First-principles data

## PbSn4SeTe4 (space group I4mm)
HSE06 results
calculated smallest valence-to-conduction band gap at the same k-point: 0.397 eV
directionally averaged hole effective mass (harmonic mean): 0.091 m_0

## Al9Sc2Zr (space group P-3m1, No. 164)
HSE06 results
remark: doubtful: it includes the strain energy of another functional's geometry
ScAl3–ZrAl3 mixing energy (Pm-3m endmembers as reference): -1.87 meV atom⁻¹

## Zn7MgS8 (space group P3m1, No. 156)
SevenNet-l3i5 (machine-learned potential) results
elastic stiffness c44: 23.75 GPa
max. Γ phonon freq. (computed cell): 344.9 cm^-1
VRH Poisson's ratio: 0.319
longitudinal wave speed c_L in a polycrystal: 5.256 km/s
transverse sound velocity v_t of the polycrystalline aggregate: 2.711 km/s
Θ_D (elastic): 329.5 K

## PtPdCo2Ni2 (space group Imm2)
r²SCAN results
density ρ: 12.09 g/cm^3
average nearest-neighbor distance: 2.476 Å
unit cell dimension a: 4.681 Å
lattice constant b: 4.703 Å
c-axis length: 6.697 Å
mean interatomic distance between nickel and its 6 nearest neighbouring atoms: 2.355 Å

## BaCuSn (space group Imm2)
PET-OMat-S (machine-learned potential) results
remark: without LO-TO splitting
maximum zone-center phonon frequency (no LO-TO splitting): 137 cm^-1

## Rh2Pd3 (space group I4/mmm), on the lattice of Rh2Ni3
r²SCAN results
remark: without LO-TO splitting
maximum zone-center phonon frequency (no LO-TO splitting): 328 cm^-1

## Sn2Si3Ge3 (space group Pm, No. 6), under uniaxial strain of +1% in the [001] direction
r²SCAN results
maximum first-shell bond length around germanium: 2.653 Å
average strain perpendicular to the loading direction: -0.180 %

## wurtzite cadmium sulphide, under uniaxial strain of +0.5% in the [1-100] direction
r²SCAN results
average strain perpendicular to the loading direction: -0.185 %

## AcCsSe2 (space group P63/mmc, No. 194), +1.6% biaxial strain parallel to (11-20), zero out-of-plane strain
TASK results
calculated E_g: 4.09 eV

## wolframite-type MgMoO4 (space group P2/c)
PBEsol results
arithmetic mean of the Voigt and Reuss shear moduli: 38.41 GPa
Hill-averaged Young's modulus: 105.4 GPa
VRH Poisson's ratio: 0.372
longitudinal wave speed c_L in a polycrystal: 6.336 km/s
transverse sound velocity v_t of the polycrystalline aggregate: 2.861 km/s

## MoTi3Si2 (space group Fmm2, No. 42), under uniaxial strain of +2% in the [010] direction
rVV10 results
cell volume per atom: 15.5 Å³ per atom

## GaV2C (space group R3m, No. 160)
PBEsol results
Θ_D (elastic): 663.0 K

## AgRuNb2 (space group P4/mmm, No. 123)
RPA@r²SCAN results
ΔH_f: 0.09 eV per atom

## LaInSiSn (space group Pmmm, No. 47), using the LaInGaSn cell parameters
HISS+SOC results
average DOS within approximately ±0.2 eV of the Fermi level: 0.418 states/eV per atom

## BaIrTe (space group P-6m2)
optB86b-vdW results
cell volume per atom: 28.3 Å³ per atom

## HfZr2S2Se2Te2 (space group Cm)
r²SCAN+D3(BJ) results
cell volume per atom: 26.9 Å³ per atom

## AuCsC2 (space group P42/mmc, No. 131)
HSE06 results
remark: doubtful: it includes the strain energy of another functional's geometry
ΔH_f: 0.14 eV per atom

## AuAg (space group Pmma, No. 51)
PET-OMAD-S (machine-learned potential) results
cell volume per atom: 16.8 Å³ per atom

## PtGe2 (space group Fm-3m)
HSE06 results
elastic stiffness c44: 15.32 GPa
VRH Poisson's ratio: 0.438
longitudinal wave speed c_L in a polycrystal: 3.842 km/s
transverse sound velocity v_t of the polycrystalline aggregate: 1.275 km/s
Θ_D (elastic): 164.8 K

## Hf2TiSe6 (space group R-3)
vdW-DF3-opt1 results
remark: doubtful: the gap is so narrow that the bands may be crossed or inverted
calculated E_g: 0.07 eV

## In2PSb (space group Cm, No. 8)
r²SCAN results
In-site bond length averaged over the 4 nearest neighbours: 2.700 Å

## HfAgYS4 (space group Imma, No. 74)
HSE06 results
calculated E_g: 1.65 eV

## CuRuMo (space group I4mm, No. 107), using the TaRuCu cell parameters
HSE06 results
calculated E_g: 0.00 eV

## HgLi2Se (space group Fm-3m, No. 225)
HSE06 results
cell volume per atom: 19.3 Å³ per atom